Calculated properties

Within r2SCAN meta-GGA, Au2AgBa8N (Cmmm) is found to have a real part of the relative permittivity at 633 nm of -4.2 and an imaginary permittivity ε″ at 633 nm of 6.2.
Within r2SCAN meta-GGA, In3AuLa4 (P4/mmm) is found to have a real part of the relative permittivity at 633 nm of -5.4 and an imaginary permittivity ε″ at 633 nm of 25.
Ti4C3N (R-3m) was studied in r2SCAN meta-GGA, where its real part of the relative permittivity at 633 nm equals 10 and its imaginary permittivity ε″ at 633 nm equals 9.8.
Cu2MgYGe2 (P-3m1) was studied in r2SCAN meta-GGA, where its real part of the relative permittivity at 633 nm equals 3.9 and its imaginary permittivity ε″ at 633 nm equals 15.
Nb5Ge3B (P63/mcm) was studied in r2SCAN meta-GGA, where its real part of the relative permittivity at 633 nm equals 0.75 and its imaginary permittivity ε″ at 633 nm equals 22.
Within r2SCAN+rVV10, Bi3PdCa (Amm2) is found to have a real part of the relative permittivity at 633 nm of -10 and an imaginary permittivity ε″ at 633 nm of 21.
AlNi4Mn3 (I4/mmm) was studied in r2SCAN meta-GGA, where its real part of the relative permittivity at 633 nm equals -1.1 and its imaginary permittivity ε″ at 633 nm equals 14.
Within r2SCAN meta-GGA, Zn5RhSc6 (Cmmm) is found to have a real part of the relative permittivity at 633 nm of -0.22 and an imaginary permittivity ε″ at 633 nm of 14.